rhombohedral Y3AlN4 (R-3m), cell parameters taken from Sc3AlN4 / PBEsol (remark: without LO-TO splitting) / highest-frequency Γ mode without LO–TO splitting 741 1/cm
orthorhombic Y2ScAsN4 (Pmm2) / PET-OMat-S (machine-learned potential) (remark: without LO-TO splitting) / highest-frequency Γ mode without LO–TO splitting 522 1/cm